{"compound": "Sn2Ge2SSe3", "space_group": "Pm", "system": "ε_biax = +3% in the (001) plane", "method": "r2SCANh+SOC", "calculated band gap Eg [eV]": 1.6}
{"compound": "Hf3ZrN4", "space_group": "Pmm2", "system": "same cell size and shape as Hf3TiN4", "method": "HSE03+SOC", "calculated band gap Eg [eV]": 0.0}
{"compound": "LaAlSeS", "space_group": "Pm", "system": "ε_biax = -1.6% in the (001) plane", "method": "PBEsol", "remark": "doubtful: the gap is so narrow that the bands may be crossed or inverted", "calculated band gap Eg [eV]": 0.1}
{"compound": "Mg2BiN3", "space_group": "Cmc21", "method": "HSE06", "calculated band gap Eg [eV]": 1.6}
{"compound": "CoGa2Se4", "space_group": "I-42m", "method": "LDA", "remark": "doubtful: the gap is so narrow that the bands may be crossed or inverted", "calculated band gap Eg [eV]": 0.1}
{"compound": "Hf4C3N", "space_group": "Cmmm", "method": "r2SCAN", "calculated band gap Eg [eV]": 0.0}
{"compound": "NiAu7", "space_group": "Fm-3m", "method": "MN12-SX", "calculated band gap Eg [eV]": 0.0}
{"compound": "Mo2Si", "space_group": "I4/mcm", "system": "same cell size and shape as Ta2Si", "method": "r2SCAN+SOC", "calculated band gap Eg [eV]": 0.0}
{"compound": "K2Zn2PAs", "space_group": "P-6m2", "method": "HSE06", "calculated band gap Eg [eV]": 1.3}
{"compound": "Pb4SnSe2Te3", "space_group": "R3m", "method": "HSE06", "calculated band gap Eg [eV]": 0.7}
{"compound": "AlBN2", "space_group": "Cm", "system": "ε_biax = +1% in the (010) plane", "method": "HSE06", "calculated band gap Eg [eV]": 3.5}
{"compound": "Zn4STe3", "space_group": "Amm2", "method": "LDA", "calculated band gap Eg [eV]": 0.5}
{"compound": "Ga4BNP4", "space_group": "R3m", "method": "PBEsol", "calculated band gap Eg [eV]": 0.0}
{"compound": "chalcopyrite CdSnP2", "space_group": "I-42d", "system": "+6.75% shear strain between [001] and [100]", "method": "HSE06", "calculated band gap Eg [eV]": 0.9, "expt.": "unstrained CdSnP2 (I-42d): band gap = 1.16 eV (300 K, reflectance spectra)"}
{"compound": "Zn5SeTe4", "space_group": "I-4m2", "method": "HSE06", "calculated band gap Eg [eV]": 2.1}
{"compound": "Ir2PdZn4", "space_group": "I4/mmm", "method": "LDA", "calculated band gap Eg [eV]": 0.0}
{"compound": "TiTe2Se", "space_group": "P21/m", "method": "LDA", "calculated band gap Eg [eV]": 0.0}
{"compound": "In3Al2P2As3", "space_group": "R3m", "method": "HSE06", "calculated band gap Eg [eV]": 1.4}
{"compound": "BaTlS6I", "space_group": "P-6m2", "method": "PBEsol", "calculated band gap Eg [eV]": 0.0}
{"compound": "BeZnGe2As4", "space_group": "I-4", "method": "HSE06", "calculated band gap Eg [eV]": 1.3}
{"compound": "Ta5Ru", "space_group": "P4/mmm", "method": "LDA+SOC", "calculated band gap Eg [eV]": 0.0}
{"compound": "Ba3Sr3P3ICl2", "space_group": "Cm", "system": "-3.6% biaxial strain in the (001) plane, other dimensions held", "method": "HSE06", "calculated band gap Eg [eV]": 1.9}
{"compound": "CaMn2P2", "space_group": "P-3m1", "system": "+0.75% uniaxial strain parallel to [0001]", "method": "TPSS", "calculated band gap Eg [eV]": 0.0}
{"compound": "InAl3PSb3", "space_group": "R3m", "system": "-3% uniaxial strain parallel to [11-20]", "method": "PBEsol", "calculated band gap Eg [eV]": 0.2}
{"compound": "SrCaAu2Al2", "space_group": "P-3m1", "method": "PBEsol", "calculated band gap Eg [eV]": 0.0}
{"compound": "Cd4ZnS3Se2", "space_group": "Imm2", "method": "r2SCAN0", "calculated band gap Eg [eV]": 2.7}
{"compound": "Mn9Co2Pt", "space_group": "P-3m1", "method": "LDA", "calculated band gap Eg [eV]": 0.0}
{"compound": "Mg2La3Ag", "space_group": "P4/mmm", "method": "optB88-vdW", "calculated band gap Eg [eV]": 0.0}
{"compound": "Al4BP4Sb", "space_group": "R3m", "system": "at p = 3 GPa", "method": "HSE06", "calculated band gap Eg [eV]": 0.0}
{"compound": "MgZnSSe", "space_group": "P-4m2", "system": "(001) biaxial strain, ε∥ = +3%, ε⊥ = 0", "method": "r2SCAN0", "calculated band gap Eg [eV]": 4.0}
{"compound": "AgCa2GaSe4", "space_group": "I-42m", "method": "evGW0@PBEsol", "calculated band gap Eg [eV]": 2.6}
{"compound": "BaSr2CaSe4", "space_group": "P2/m", "method": "DD-RSH-CAM", "calculated band gap Eg [eV]": 3.6}